With HSE06, we obtain for CoK2Br5 (I4mm) a sizes of the largest moments within atomic spheres (Co) of 2.28 μB. Calculations on NaGeTcO5 (C2/c) with r²SCAN yield a net moment of 0.00 μB per atom. With r²SCAN, we obtain for Y3RhPt2Zn2Sn (Amm2) a bulk modulus of 111 GPa. With r²SCAN, we obtain for Al3Ni2Sc (P6/mmm) a permittivity at 633 nm (ε1) of 0.58 and a permittivity at 633 nm (ε2) of 12.